Relaxed structures from a DFT study of Co(tmeda) adsorbed on Al/Co-terminated CoAl(110) precovered with 5.5 AlCl per nm²

They can include metastable forms and reference structures, such as a clean host or a free molecule. Learned potentials proposed many of the starting structures, and made any amorphous part.

A slab (Al37C6Cl5Co33H16N2, net moment 1.6 μB), relaxed in rev-vdW-DF2 with the first 32 atoms held:
99
Lattice="9.8332 0 0 -3.2777 9.2708 0 0 0 27.5" pbc="T T F"
Al 0 0 6
Co 2.458 0 6
Al 4.917 0 6
Co 7.375 0 6
Co -0.819 2.318 6
Al 1.639 2.318 6
Co 4.097 2.318 6
Al 6.555 2.318 6
Al -1.639 4.635 6
Co 0.819 4.635 6
Al 3.278 4.635 6
Co 5.736 4.635 6
Co -2.458 6.953 6
Al 0 6.953 6
Co 2.458 6.953 6
Al 4.917 6.953 6
Co 0.819 1.159 8.007
Al 3.278 1.159 8.007
Co 5.736 1.159 8.007
Al 8.194 1.159 8.007
Al 0 3.477 8.007
Co 2.458 3.477 8.007
Al 4.917 3.477 8.007
Co 7.375 3.477 8.007
Co -0.819 5.794 8.007
Al 1.639 5.794 8.007
Co 4.097 5.794 8.007
Al 6.555 5.794 8.007
Al -1.639 8.112 8.007
Co 0.819 8.112 8.007
Al 3.278 8.112 8.007
Co 5.736 8.112 8.007
Co 2.451 0.011 10.018
Co -0.804 2.317 9.994
Al 1.627 2.332 10.035
Co 4.085 2.314 9.995
Al 6.557 2.311 9.984
Co 0.82 4.634 10.033
Al 3.255 4.638 10.005
Co 5.732 4.64 9.975
Al -1.642 4.661 10.021
Al 4.929 6.947 10.028
Al -0.011 6.95 10.039
Co 2.456 6.955 10.006
Co 7.37 6.964 10.015
Al -3.267 9.261 10.033
Al 1.651 9.265 10.009
Co 4.101 9.257 10.011
Co 7.342 3.442 11.926
Al 4.91 3.472 11.94
Al 8.202 1.149 11.968
Al 3.289 1.176 11.991
Co 4.049 5.74 11.963
Co -0.879 5.825 12.024
Co 0.876 8.16 11.991
Co 0.811 1.194 12.094
Co 5.756 1.162 12.055
Al -0.092 3.519 12.075
Co 2.439 3.509 12.13
Al 6.48 5.71 12.137
Al 1.581 5.855 12.101
Al -1.545 8.145 12.118
Al 3.356 8.05 12.081
Co 5.785 8.096 12.053
Al 1.665 2.311 13.944
Al 6.618 2.45 13.882
Al 1.63 9.226 13.875
Al 3.492 4.75 13.977
Co 7.291 7.004 13.979
Al 6.439 9.228 14.011
H -0.425 5.104 14.561
H 0.115 7.292 15.109
Cl 8.158 1.529 15.309
H 8.005 4.309 15.328
Cl 5.245 3.587 15.359
C -1.04 5.053 15.471
Cl 2.515 5.556 15.725
N -1.66 6.378 15.726
Cl 4.993 0.169 16.001
C -0.559 7.335 15.971
Cl 1.754 1.996 16.062
H 4.929 6.981 16.057
H -0.948 8.353 16.083
H -0.406 4.759 16.328
H 4.043 8.429 16.559
H 6.454 5.631 16.698
H 0.013 7.048 16.874
C 4.794 7.699 16.877
C 7.351 6.205 16.965
N 6.052 8.377 17.177
H -1.888 5.567 17.649
H 8.352 0.879 17.779
H 4.396 7.15 17.759
C 7.011 7.447 17.764
H -1.909 8.006 18.021
C 9.116 0.185 18.145
H 0.219 0.739 18.299
H 6.603 7.064 18.73
H 5.5 9.05 19.123

A slab (Al37C6Cl5Co33H16N2, net moment 1.6 μB), relaxed in rev-vdW-DF2 with the first 32 atoms held:
99
Lattice="9.8332 0 0 -3.2777 9.2708 0 0 0 27.5" pbc="T T F"
Al 0 0 6
Co 2.458 0 6
Al 4.917 0 6
Co 7.375 0 6
Co -0.819 2.318 6
Al 1.639 2.318 6
Co 4.097 2.318 6
Al 6.555 2.318 6
Al -1.639 4.635 6
Co 0.819 4.635 6
Al 3.278 4.635 6
Co 5.736 4.635 6
Co -2.458 6.953 6
Al 0 6.953 6
Co 2.458 6.953 6
Al 4.917 6.953 6
Co 0.819 1.159 8.007
Al 3.278 1.159 8.007
Co 5.736 1.159 8.007
Al 8.194 1.159 8.007
Al 0 3.477 8.007
Co 2.458 3.477 8.007
Al 4.917 3.477 8.007
Co 7.375 3.477 8.007
Co -0.819 5.794 8.007
Al 1.639 5.794 8.007
Co 4.097 5.794 8.007
Al 6.555 5.794 8.007
Al -1.639 8.112 8.007
Co 0.819 8.112 8.007
Al 3.278 8.112 8.007
Co 5.736 8.112 8.007
Al 0.006 0 9.991
Co 2.473 0.004 10
Co 7.374 0.001 9.981
Co -0.819 2.329 10
Al 1.647 2.309 10.008
Co 4.097 2.321 10.003
Al 6.548 2.336 10.007
Co 0.804 4.639 10.022
Co 5.737 4.635 10.033
Al 8.175 4.637 10.035
Al 3.277 4.652 10.034
Al 0.011 6.944 10.027
Co 7.375 6.935 9.993
Co 2.446 6.956 10.015
Al 4.893 6.95 10.027
Al 1.652 9.263 10.022
Al -1.634 8.115 11.937
Co 5.776 1.215 11.961
Al 8.207 1.162 11.954
Co 2.439 3.422 11.977
Al -0.01 3.459 12.003
Co 4.051 5.839 12.016
Co 0.846 8.078 12.03
Co 5.759 8.153 11.954
Co 0.839 1.148 12.065
Al 3.365 1.107 12.064
Al 4.841 3.507 12.104
Co 7.334 3.478 12.132
Al 1.637 5.702 12.131
Co -0.868 5.786 12.088
Al 6.476 5.864 12.09
Al 3.33 8.204 12.143
Al 1.744 2.368 13.877
Al 8.187 4.613 13.949
Al 6.512 9.155 13.907
Al 6.524 2.062 13.981
Al -0.088 7.116 13.957
Co 2.267 7.094 13.997
H 4.103 5.048 14.901
H 4.974 6.585 15.175
Cl 8.365 0.931 15.36
Cl -1.883 8.045 15.387
H 1.767 4.829 15.616
C 4.251 5.878 15.604
Cl 5.403 2.531 15.752
N 2.953 6.564 15.845
Cl 1.772 2.231 15.999
Cl -1.425 4.616 16.072
H 1.596 8.944 16.292
C 2.004 5.561 16.393
H 4.006 8.262 16.45
H 4.646 5.471 16.554
H 1.094 6.063 16.74
C 3.207 7.631 16.856
H 2.475 5.023 17.237
C 2.05 8.548 17.218
H 2.895 0.145 17.329
H 5.787 0.158 17.731
H 3.618 7.138 17.758
N 0.981 7.98 18.039
C -0.031 9.002 18.281
H -0.888 8.561 18.809
H 3.644 0.573 18.894
H 2.124 6.588 19.157
C 1.458 7.447 19.307
H 0.597 7.102 19.896
H 2.004 8.211 19.908

A slab (Al37C6Cl5Co33H16N2, net moment 1.6 μB), relaxed in rev-vdW-DF2 with the first 32 atoms held:
99
Lattice="9.8332 0 0 -3.2777 9.2708 0 0 0 27.5" pbc="T T F"
Al 0 0 6
Co 2.458 0 6
Al 4.917 0 6
Co 7.375 0 6
Co -0.819 2.318 6
Al 1.639 2.318 6
Co 4.097 2.318 6
Al 6.555 2.318 6
Al -1.639 4.635 6
Co 0.819 4.635 6
Al 3.278 4.635 6
Co 5.736 4.635 6
Co -2.458 6.953 6
Al 0 6.953 6
Co 2.458 6.953 6
Al 4.917 6.953 6
Co 0.819 1.159 8.007
Al 3.278 1.159 8.007
Co 5.736 1.159 8.007
Al 8.194 1.159 8.007
Al 0 3.477 8.007
Co 2.458 3.477 8.007
Al 4.917 3.477 8.007
Co 7.375 3.477 8.007
Co -0.819 5.794 8.007
Al 1.639 5.794 8.007
Co 4.097 5.794 8.007
Al 6.555 5.794 8.007
Al -1.639 8.112 8.007
Co 0.819 8.112 8.007
Al 3.278 8.112 8.007
Co 5.736 8.112 8.007
Al 0.006 0.001 9.991
Co 2.473 0.004 9.999
Co 7.374 0.001 9.981
Co -0.819 2.329 10
Al 1.647 2.31 10.008
Co 4.097 2.322 10.003
Al 6.548 2.336 10.008
Co 0.804 4.64 10.022
Co 5.737 4.635 10.034
Al 8.175 4.637 10.035
Al 3.277 4.652 10.035
Al 0.011 6.944 10.026
Co 7.375 6.935 9.993
Co 2.445 6.956 10.016
Al 4.892 6.95 10.026
Al 1.652 9.263 10.023
Al -1.634 8.115 11.935
Co 5.776 1.216 11.964
Al 8.206 1.162 11.955
Co 2.439 3.422 11.979
Al -0.009 3.459 12.003
Co 4.051 5.84 12.016
Co 0.844 8.078 12.031
Co 5.758 8.154 11.953
Co 0.84 1.148 12.065
Al 3.364 1.107 12.063
Al 4.841 3.508 12.107
Co 7.334 3.478 12.132
Al 1.638 5.703 12.133
Co -0.869 5.786 12.087
Al 6.476 5.865 12.091
Al 3.33 8.203 12.141
Al 1.747 2.366 13.879
Al 8.19 4.61 13.948
Al 6.513 9.156 13.905
Al 6.522 2.065 13.983
Al -0.094 7.113 13.956
Co 2.257 7.107 14
H 4.195 5.18 14.924
H 4.968 6.764 15.225
Cl 8.374 0.932 15.361
Cl -1.891 8.031 15.38
H 1.87 4.816 15.596
C 4.282 6.013 15.636
Cl 5.414 2.545 15.76
N 2.94 6.618 15.858
Cl 1.795 2.215 16.001
Cl -1.402 4.61 16.069
H 1.417 8.913 16.323
C 2.047 5.554 16.384
H 3.864 8.386 16.471
H 4.683 5.623 16.59
H 1.102 5.994 16.718
C 3.113 7.699 16.874
H 2.537 5.037 17.23
C 1.897 8.535 17.244
H 2.717 0.033 17.427
H 5.58 0.164 17.766
H 3.557 7.235 17.775
N 0.866 7.894 18.063
C -0.181 8.866 18.357
H -1.014 8.371 18.878
H 3.47 0.426 18.999
H 2.079 6.513 19.122
C 1.386 7.345 19.308
H 0.549 6.953 19.902
H 1.916 8.111 19.92

A slab (Al37C6Cl5Co33H16N2, net moment 1.8 μB), relaxed in rev-vdW-DF2 with the first 32 atoms held:
99
Lattice="9.8332 0 0 -3.2777 9.2708 0 0 0 27.5" pbc="T T F"
Al 0 0 6
Co 2.458 0 6
Al 4.917 0 6
Co 7.375 0 6
Co -0.819 2.318 6
Al 1.639 2.318 6
Co 4.097 2.318 6
Al 6.555 2.318 6
Al -1.639 4.635 6
Co 0.819 4.635 6
Al 3.278 4.635 6
Co 5.736 4.635 6
Co -2.458 6.953 6
Al 0 6.953 6
Co 2.458 6.953 6
Al 4.917 6.953 6
Co 0.819 1.159 8.007
Al 3.278 1.159 8.007
Co 5.736 1.159 8.007
Al 8.194 1.159 8.007
Al 0 3.477 8.007
Co 2.458 3.477 8.007
Al 4.917 3.477 8.007
Co 7.375 3.477 8.007
Co -0.819 5.794 8.007
Al 1.639 5.794 8.007
Co 4.097 5.794 8.007
Al 6.555 5.794 8.007
Al -1.639 8.112 8.007
Co 0.819 8.112 8.007
Al 3.278 8.112 8.007
Co 5.736 8.112 8.007
Co 2.46 0.009 9.977
Al 4.943 0.002 10.004
Al 1.616 2.324 10.016
Co 4.088 2.327 9.989
Al 6.561 2.308 10.006
Co 9.017 2.304 10.017
Co 0.809 4.63 10.016
Al 3.248 4.639 10.005
Co 5.726 4.635 9.998
Al 8.186 4.65 10.014
Al 4.929 6.95 10.04
Al -0.001 6.959 10.026
Co 2.466 6.96 10.002
Co 7.372 6.955 10.011
Al -3.268 9.255 10.037
Co 4.111 9.266 10.042
Al 3.282 1.175 11.929
Al 4.876 3.477 11.972
Co 7.357 3.451 11.956
Co -0.882 5.828 12.01
Co 4.018 5.752 11.978
Al 1.549 5.872 12.041
Co 0.903 8.198 11.979
Al 8.232 1.125 12.085
Co 0.826 1.157 12.06
Co 5.759 1.179 12.08
Al -0.08 3.513 12.074
Co 2.386 3.485 12.096
Al 3.349 8.066 12.114
Co 5.814 8.087 12.073
Al -1.505 8.177 12.055
Al 6.443 5.702 12.15
Co -2.093 6.753 13.842
Al 4.81 0.073 13.938
Al 6.579 2.519 13.865
Al 3.262 4.758 13.877
Al 1.698 2.216 13.957
Al -3.151 8.951 14.09
H -0.081 4.817 14.761
H 0.622 6.978 14.902
H 4.423 7.396 15.236
Cl 3.297 1.33 15.346
H 5.855 6.361 15.274
H 8.215 4.271 15.492
Cl 0.216 2.131 15.594
C -0.766 4.94 15.607
N -1.221 6.345 15.644
C -0.003 7.154 15.783
Cl 2.49 8.692 15.766
Cl 6.236 2.956 15.949
C 5.271 7.096 15.854
H -0.253 8.213 15.851
Cl 2.896 4.821 15.994
N 6.098 8.286 16.168
H 7.887 0.554 16.338
H -0.229 4.704 16.544
H 0.557 6.846 16.685
H 4.9 6.626 16.78
H 7.03 5.731 16.886
C -2.028 6.508 16.873
C 5.287 9.25 16.97
C -2.616 7.884 17.085
H -1.855 8.678 17.059
H 9.237 0.665 17.494
H -1.364 6.305 17.738
H 4.693 8.686 17.709
H 6.802 7.872 18.11

A slab (Al37Cl5Co32), relaxed in rev-vdW-DF2 with the first 32 atoms held:
74
Lattice="9.8332 0 0 -3.2777 9.2708 0 0 0 27.5" pbc="T T F"
Al 0 0 6
Co 2.458 0 6
Al 4.917 0 6
Co 7.375 0 6
Co -0.819 2.318 6
Al 1.639 2.318 6
Co 4.097 2.318 6
Al 6.555 2.318 6
Al -1.639 4.635 6
Co 0.819 4.635 6
Al 3.278 4.635 6
Co 5.736 4.635 6
Co -2.458 6.953 6
Al 0 6.953 6
Co 2.458 6.953 6
Al 4.917 6.953 6
Co 0.819 1.159 8.007
Al 3.278 1.159 8.007
Co 5.736 1.159 8.007
Al 8.194 1.159 8.007
Al 0 3.477 8.007
Co 2.458 3.477 8.007
Al 4.917 3.477 8.007
Co 7.375 3.477 8.007
Co -0.819 5.794 8.007
Al 1.639 5.794 8.007
Co 4.097 5.794 8.007
Al 6.555 5.794 8.007
Al -1.639 8.112 8.007
Co 0.819 8.112 8.007
Al 3.278 8.112 8.007
Co 5.736 8.112 8.007
Al 0.003 0.003 9.995
Co 2.471 0.006 10.004
Co 7.361 -0.001 9.99
Co -0.808 2.329 9.992
Al 1.651 2.309 10.013
Co 4.104 2.313 10.016
Al 6.546 2.323 10.018
Co 0.808 4.642 10.012
Al 3.285 4.646 10.016
Co 5.752 4.625 10.022
Al 8.184 4.641 10.017
Al 0.007 6.947 10.025
Co 7.369 6.942 9.985
Co 2.441 6.96 10.024
Al 4.895 6.951 10.01
Al 1.65 9.26 10.061
Al 8.218 1.153 11.927
Al -1.665 8.119 11.932
Co 5.789 1.22 12.045
Co 2.454 3.444 11.962
Al 0.01 3.475 12.004
Co 4.086 5.822 11.952
Co 5.727 8.145 11.957
Al 3.363 1.095 12.08
Co 0.844 1.159 12.091
Al 4.862 3.508 12.121
Co 7.394 3.482 12.072
Al 1.671 5.736 12.122
Co -0.874 5.792 12.061
Al 6.487 5.864 12.085
Co 0.791 8.023 12.076
Al 3.28 8.143 12.196
Al 1.782 2.43 13.887
Al 6.46 9.156 13.914
Al 6.691 2.141 13.967
Al 8.171 4.627 13.968
Al -0.179 7.079 13.971
Cl 8.237 0.869 15.41
Cl -1.935 8.136 15.411
Cl 6.661 3.833 15.622
Cl -0.125 5.38 15.614
Cl 2.019 2.432 15.994
